Computed values

Q: What does r2SCAN+rVV10 give for the reaction Na-O + H2 → Na-H + H-O of one molecule with one Na-O bond in amorphous phase of Na2Si2O5 (at one 2.41 Å bond picked for a low transition state, with the attacked Na bonded to 4 O, and the leaving O to 1 Si and 4 Na at angles of 76°, 89°, 112° and 137° to the bond, in the product) (remark: a learned potential made the glass; other bonds change too)?
A: The Na–O distance for the scissile bond (attacked to departing atom) is 3.20 Å, the Na···H separation of the attacked centre and the guest molecule's attacking atom is 2.12 Å, the H(attacking)–H(transferred) distance is 3.64 Å and the O···H distance (leaving atom to transferred atom) is 0.97 Å.

Q: What does PBEsol on rescaled r2SCAN geometries give for a freestanding nanowire (growth direction [111], diameter 0.94 nm) of osmium monosilicide (Pm-3m, No. 221) (28-atom Os14Si14 repeat unit)?
A: The g(EF), electronic density of states per atom at the Fermi level is 0.890 states/(eV atom).

Task: estimate the r²SCAN result for potassium on a lattice site (K_Ir) in iridium (Fm-3m, No. 225) (remark: not checked against measurements).
Answer: K defect formation energy (reference: elemental bulk K) 5.19 eV

Q: What does CCSD(T) with measured sublimation enthalpies give for the reaction Ni(dmap)2(g) + 2 BH3(g) → Ni(s) + 2 BH2OCH(CH2N(CH3)2)(CH3)(g) + H2(g) (dmap: 1-dimethylamino-2-propoxide)?
A: The 298 K reaction enthalpy is -3.87 eV.

Q: What does optB86b-vdW give for a parallel bilayer of MoS2 sliding from AbA BcB to AbA CaC stacking (under a vertical pressure of 1 GPa, sites lettered from the bottom, anions in capitals) (remark: not checked against measurements)?
A: The maximum interlayer shear stress is 688 MPa.

Task: estimate the r2SCAN on HSE06 geometries result for an antimony atom occupying a gallium lattice site (Sb_Ga) in β-gallia (charge +1, spin 1/2, on the Ga site with 6 O at a mean 2.00 Å, about Cs symmetry, nucleus: O with 2 Ga at 1.86 to 1.99 Å and 1 Sb at 2.05 Å, 2.05 Å from the atom with the most spin, mean of 2 alike) (remark: this charge is never the stable one).
Answer: nuclear quadrupole coupling constant of ¹⁷O 5.49 MHz and N↑ − N↓ in the atom's Voronoi cell 0.095 electrons

Q: What does PBE0-D3(BJ)//ωB97X-D3(BJ) give for the gas-phase conversion of SnClI to SnI2 via protonolysis by HI with release of HCl (remark: the same calculation in ωB97M-V missed its lab check on activation energies; the saddle lies below the separated products)?
A: The singlet TS enthalpy relative to isolated reactants (T = 298 K) is -27.4 kJ/mol.

Task: estimate the GGA-PBEsol result for the band of the scissor of CH2 bonded to three Mo (one mode per cell) at the reacting site after the step Me* → CH2* + H* (earlier: Me is adsorbed alone) on pristine Mo(110) (A_cell = 1.1 nm²) (remark: not checked against measurements; the product may have lower forms).
Answer: IIR per cell (E ⊥ surface) 7.1 km/mol

Task: estimate the r2SCAN+rVV10//rev-vdW-DF2 result for an adlayer of CN on Rh(100) (1.16 nm² cell) (remark: lies above a mixture of thinner and denser layers in rev-vdW-DF2).
Answer: mean formation energy per adsorbate at 7.7 per nm², referenced to CH4(g), NH3(g) and H2(g) 2.09 eV, mean formation energy per adsorbate at 11.2 per nm², referenced to CH4(g), NH3(g) and H2(g) 2.86 eV and mean formation energy per adsorbate at 12.0 per nm², referenced to CH4(g), NH3(g) and H2(g) 3.06 eV

Q: What does DD-RSH-CAM give for a tungsten atom occupying an aluminum lattice site (W_Al) in InAl3P4 (P-43m, No. 215) (ordered phase of the alloy)?
A: The distance between W and its nearest neighbor P in the -1 charge state is 2.44 Å and the magnitude of the W displacement from its lattice site for defect charge -1 is 0.01 Å.

Q: What does ωB97M-V/C-PCM//B3LYP-D4 give for the aqueous cleavage of the Si-N bond of Si(NH2)2F-N(SiH3)2 (a cluster model of silicon nitride) by water (helped by NH3) (3 further explicit waters, etchant at 1 mol/L, associative path) (remark: this method missed its lab check; in ωB97M-V/SMD it lies below a neighboring minimum, so is no barrier from that side)?
A: The ΔG of TS2 vs. separated reactants (H transfer, 25 °C) is 39.3 kJ/mol, the Gibbs free energy change at 25 °C from the isolated reactants to the third transition state (transfer of hydrogen) is 31.0 kJ/mol, the fourth transition-state free energy with respect to infinitely separated reactants (hydrogen transfer, 25 °C) is 41.6 kJ/mol and the Gibbs free energy of TS6 relative to separated reactants (H transfer, 25 °C) is 36.0 kJ/mol.

Task: estimate the r2SCAN on HSE06 geometries result for C on Al's site next to La on Al's site in alpha-Al2O3 (R-3c) (charge +2, spin 1/2, about C1 symmetry).
Answer: net spin magnetization summed over all Al sites 0.00 electrons, net spin magnetization summed over all C sites 0.00 electrons, net spin magnetization summed over all La sites 0.05 electrons and net spin magnetization summed over all O sites 0.95 electrons